First-principles data

SnTe in F$\bar{4}$3m by DFT-LDA (remark: doubtful: it includes the strain energy of another functional's geometry) → total energy with respect to the I4/mmm structure 302.9 meV per atom
Ag2Zn5Al in I4/mmm, started as I4mm by WC (remark: doubtful: it includes the strain energy of another functional's geometry) → total energy with respect to the I4/mmm structure 0.030 meV per atom
V$_{2}$Al in I4/mcm by DFT-LDA (remark: doubtful: it includes the strain energy of another functional's geometry) → total energy with respect to the I4/mmm structure 275.4 meV per atom
SrNi$_{2}$Ga$_{2}$ in P4/nmm by optB88-vdW (remark: doubtful: it includes the strain energy of another functional's geometry) → total energy with respect to the I4/mmm structure -4.37 meV per atom